When BiNbO4 [Cmc21] is calculated with DFT (r2SCAN), the E_f is -2.3 eV/atom.
We ran GFN1-xTB (tight binding) on B2AsN [#115] (+1.5% (001) biaxial strain, out-of-plane dimension fixed) (remark: without LO-TO splitting) and found that its highest-frequency Γ mode without LO–TO splitting is 834 cm^-1.